Gd2Si2O7 (C2/m) / DFT-PBEsol / magnetic moment 1.27 μ_B/atom
trigonal MoVTe₄ (P-3m1), +1% biaxial strain in the (0001) plane / rev-vdW-DF2 / magnetic moment 0.14 μ_B/atom
orthorhombic BaCu₃O₄ (Cmmm) / r2SCAN-L (remark: doubtful) / magnetic moment 0.12 μ_B/atom
Hf4NbVSe6Te6 (P1) / rVV10 (remark: doubtful) / magnetic moment 0.11 μ_B/atom